Task: estimate the r2SCAN+rVV10//rev-vdW-DF2 result for the reaction Al(CH3CH(CH3)O)Cl2* → Al(CH3CH(CH3)O)Cl* + Cl* on Al-terminated γ-TiAl(110) (remark: the same calculation in rev-vdW-DF2 missed its lab check; the slab's lower magnetic state isn't used).
Answer: activation barrier from the adsorbed reactant 0.34 eV and energy of the transition state relative to the gas-phase reactant -2.45 eV

Q: What does rev-vdW-DF2 give for the reaction Mo(CH2CCH2)Cp(CO)2* → MoCp(CO)2* + CH2CCH2* on Mo(321) (remark: this method missed its lab check; the barrier may be too low, as DFT didn't follow the whole path)?
A: The activation barrier from the adsorbed reactant is 1.10 eV.

Q: What does optB88-vdW//rev-vdW-DF2 give for the reaction CH3CHCH* → CH3CHC* + H* on Co(0001) (remark: the same calculation in rev-vdW-DF2 missed its lab check)?
A: The activation barrier from the adsorbed reactant is 0.27 eV.

Q: What does optB88-vdW//rev-vdW-DF2 give for the reaction Mo(N(CH3)2)3* → Mo(N(CH3)2)2* + N(CH3)2* on Si-terminated Mo3Si(110) (remark: the same calculation in rev-vdW-DF2 missed its lab check)?
A: The activation barrier from the adsorbed reactant is 0.50 eV.

Q: What does rev-vdW-DF2 give for breakdown of CHCCHCHCHC already adsorbed on iridium (111) into CCHCHCHC* and CH* (remark: this method missed its lab check)?
A: The activation barrier from the adsorbed reactant is 0.99 eV.

Task: estimate the RPBE//rev-vdW-DF2 result for the reaction Ru(EtCp)2* → Ru(cyclo[C(CHCH3)CHCHCHCH])(EtCp)* + H* on Ru(0001) precovered with 5.0 H per nm² (1.59 nm² cell) (remark: the search may have missed a lower arrangement of the layer; the reactant is unbound in this method, so this means little).
Answer: activation barrier from the adsorbed reactant 0.81 eV

Task: estimate the r2SCAN+rVV10//rev-vdW-DF2 result for COOH(a) → CO2(a) + H(a) on Al3Sc(111)-Al/Sc (remark: the same calculation in rev-vdW-DF2 missed its lab check).
Answer: activation barrier from the adsorbed reactant 0.84 eV

Task: estimate the rev-vdW-DF2 result for the reaction cyclo[CCCCHCHCH]* → CCHCHCHCC* on Rh(211) (remark: this method missed its lab check; the barrier may be too low, as DFT didn't follow the whole path).
Answer: activation barrier from the adsorbed reactant 0.52 eV

Task: estimate the optB88-vdW//rev-vdW-DF2 result for SiBrI* → SiI* + Br* on the Si-terminated tetragonal WSi2(112) surface (remark: the same calculation in rev-vdW-DF2 missed its lab check).
Answer: activation barrier from the adsorbed reactant 0.29 eV

Task: estimate the r2SCAN+rVV10//rev-vdW-DF2 result for the reaction Al(C2H5)2(Cp)* → Al(C2H5)(Cp)* + C2H5* on Al/Ir-terminated IrAl(110) (remark: the same calculation in rev-vdW-DF2 missed its lab check).
Answer: activation barrier from the adsorbed reactant 0.45 eV and energy of the transition state relative to the gas-phase reactant -3.44 eV

Q: What does optB88-vdW//rev-vdW-DF2 give for the reaction MoF4* → MoF3* + F* on Si-terminated tetragonal MoSi2(112) (remark: the same calculation in rev-vdW-DF2 missed its lab check; the saddle is mainly another motion than the bond's breaking)?
A: The activation barrier from the adsorbed reactant is 0.10 eV.

Task: estimate the optB88-vdW//rev-vdW-DF2 result for the elementary step CH2C(C)NC* → CH2CC* + CN* on CoSi(100) with mixed Co/Si termination (remark: the same calculation in rev-vdW-DF2 missed its lab check).
Answer: activation barrier from the adsorbed reactant 0.95 eV

Q: What does RPBE//rev-vdW-DF2 give for the reaction CHC* → CH* + C* on Si-terminated C49-TiSi2(021) (axes a < c < b)?
A: The activation barrier from the adsorbed reactant is 0.78 eV.

Q: What does optB88-vdW//rev-vdW-DF2 give for the reaction NH3* → NH2* + H* on Al/Rh-terminated RhAl(110) (remark: the same calculation in rev-vdW-DF2 missed its lab check)?
A: The activation barrier from the adsorbed reactant is 1.10 eV and the energy of the transition state relative to the gas-phase reactant is 0.25 eV.

Task: estimate the r2SCAN+rVV10//rev-vdW-DF2 result for the reaction cyclo[C(CH2CH3)(SiCl)CHCHCHCH]* → (EtCp)* + SiCl* on Ni/Si-terminated NiSi(010) (axes b < a < c) (remark: the same calculation in rev-vdW-DF2 missed its lab check).
Answer: activation barrier from the adsorbed reactant 0.87 eV

Task: estimate the optB88-vdW//rev-vdW-DF2 result for the reaction Al(C2H5)2F* → Al(C2H5)F* + C2H5* on Al-terminated RuAl(100) (remark: the same calculation in rev-vdW-DF2 missed its lab check).
Answer: activation barrier from the adsorbed reactant 0.81 eV and energy of the transition state relative to the gas-phase reactant -1.32 eV